Simulation summary

the gas-phase reaction Sr(OEt)2 → Sr(OH)(OEt) + C2H4 was studied in PBE0-D3(BJ) (remark: not checked against measurements), where its single-step enthalpy barrier at 298 K equals 247.6 kJ mol⁻¹ and its molar entropy of activation for one step at 298 K and 1 bar equals -5 J/(mol K).

An In atom (bonded to 4 O; 3.97 Å from the defect) at interstitial H (charge -1; as H on metal; nearest metals Zn at 1.8 Å, In at 1.8 Å, Ga at 2.3 Å, Zn at 2.6 Å and In at 3.5 Å) in amorphous In-Ga-Zn oxide (In:Ga:Zn = 3:1:2) was studied in LAK on r²SCAN geometries (remark: such values missed their lab check, which had only other elements; a learned potential made the glass; usually not the lowest form at this charge), where its QCC C_Q for In-115 equals -353 MHz.

Within HSE06//r²SCAN+rVV10, the reaction S(surface) + H2O(g) → O(surface) + H2S(g) on monolayer MoS2 with 0.7 S per nm² replaced by O (1.40 nm² slab cell) (remark: not checked against measurements) is found to have a cumulative average reaction energy up to this coverage, starting from zero of 1.39 eV.

Within r²SCAN+rVV10, the band of the bend of NH bonded to Mo and Si (the higher in wavenumber of 2 such; one mode per cell) at the reacting site after the step N-H* + MoO2Cl2 → N-MoO2Cl* + HCl on Si(100)-(2×1), with one NH2 and one H on each dimer, and every NH2 on the same side of the row (1.2 nm² cell) (remark: the product may have lower forms) is found to have a harm. freq. of 1160 cm⁻¹.

Within r2SCAN, a (22-41) twin in TaN (WC prototype) is found to have a largest cavity radius, center to nearest nucleus of 2.12 Å.

Within binary-encounter-Bethe (BEB) theory on Hartree-Fock orbitals with an ωB97M-V threshold, gaseous HfOI2 (name: diiodooxohafnium) (remark: not checked against measurements; Hartree-Fock's electronic state may differ from DFT's) is found to have an electron collisional ionisation rate coefficient in a Maxwellian plasma with kT_e = 2 eV of 5.4e-16 m³/s, an electron collisional ionisation rate coefficient in a Maxwellian plasma with kT_e = 3 eV of 4.4e-15 m³/s, an electron collisional ionisation rate coefficient in a Maxwellian plasma with kT_e = 5 eV of 2.7e-14 m³/s and an electron collisional ionisation rate coefficient in a Maxwellian plasma with kT_e = 10 eV of 1.2e-13 m³/s.

the reaction Sc(cyclo[CCHCHCHCH])(Me-amd)(Cp)* → Sc(Me-amd)(Cp)* + cyclo[CCHCHCHCH]* on Al/Sc-terminated Al3Sc(111) (Me-amd: N,N'-dimethylacetamidinate) was studied in harmonic transition-state theory on RPBE//rev-vdW-DF2, where its log10 of the forward rate coefficient in s⁻¹ at 200 °C equals 7.1, its log10 of the forward rate coefficient in s⁻¹ at 300 °C equals 8.0, its log10 of the forward rate coefficient in s⁻¹ at 400 °C equals 8.6 and its common logarithm of the rate constant of the back reaction in s⁻¹ per site, at 300 °C and unit coverages equals 6.6.

Within PBEsol on HSE06 geometries, the model's 12 Si atoms bonded to three C and one N in the 4H-SiC in a stack of nitrided 4H-SiC(11-20)/SiO2 stack (remark: atoms' shifts narrowly missed their lab check; one small model of the interface; the frozen core made Si's shifts 12% too large in test molecules) is found to have a mean initial-state Si 2p binding-energy shift (relative to the mean line inside the 4H-SiC) of 0.21 eV, a lowest initial-state Si 2p binding-energy shift (relative to the mean line inside the 4H-SiC) of 0.10 eV and a highest initial-state Si 2p binding-energy shift (relative to the mean line inside the 4H-SiC) of 0.31 eV.

a pair of neutral Ga and Cs atoms in vacuum (spin-polarized (unrestricted), lowest state found) was studied in scalar-relativistic r²SCAN (remark: spin-contaminated, so the true ground state's may differ), where its 2M_S at R = 0.35 Å equals 0.00 and its 2M_S at R = 0.4 Å equals 0.00.

The ligand transfer F* + SiCl4 → Cl* + SiFCl3, which hands Cl to a top Hf atom (originally bonded to 5 F and 3 O; already with 1 Cl in place of as many F) on fluorinated (-111)-oriented slab of monoclinic HfO2 with 18.3 × 10¹⁴ fluorine atoms per cm² (1.31 nm² slab cell) was studied in ωB97M-V//r²SCAN+rVV10 (remark: not checked against measurements; the starting surface has a lower form; the surface is metastable, as it has a lower form), where its adsorption energy before reaction (negative if bound) equals -0.50 eV, its reaction energy ΔE = E(separated products) − E(separated reactants) equals 1.25 eV, its reaction energy before product desorption, relative to the separated reactants equals 0.19 eV and its ΔE_des of the gaseous product equals 1.06 eV.

the gas-phase dissociation triaz⁺ → (CH3)2CHNNNC(CH3)2 + H⁺ (parent molecule: the neutral radical of the 1,3-diisopropyltriazenido ligand) was studied in ωB97M-V//ωB97X-D3(BJ) (remark: not checked against measurements), where its dissociation energy D_0 equals 8.33 eV.

Within ωB97M-V//r²SCAN+rVV10, CO2 adsorbed on clean Ge(100)-(2×2), primitive cell, buckled dimers (undissociated, 0.78 molecules/nm²) (remark: the same calculation in r2SCAN+rVV10 missed its lab check) is found to have an adsorption energy (negative if bound) of -0.31 eV.